rMS-RPBEl run on wurtzite CdS, Cd-site Sn, site fraction 1/24 finished: calculated largest energy gap near the Fermi level = 0.821 eV, calculated E_LUMO − E_HOMO = 0.821 eV; vs experimental value: undoped CdS (P63mc): band gap 2.4 eV (295 K)
DD-RSH-CAM run on TiSi5C6 in R3 finished: calculated largest energy gap near the Fermi level = 2.942 eV, calculated E_LUMO − E_HOMO = 2.942 eV
DFT-HSE06 run on ordered Si0.5Ge2.5N4 in Pm, neutral Ge-site vacancy (site 3 of 5), supercell of 28 atoms (remark: doubtful) finished: calculated largest energy gap near the Fermi level = 1.478 eV
DD-RSH-CAM run on NaCaVO4 in Cmcm, vanadium-site Zr, site fraction 1/4 (remark: doubtful: the run may have ended in a false, metastable or unconverged electronic or spin state) finished: calculated largest energy gap near the Fermi level = 4.093 eV, calculated E_LUMO − E_HOMO = 0.000 eV, maximum local spin moment = 0.464 Bohr magnetons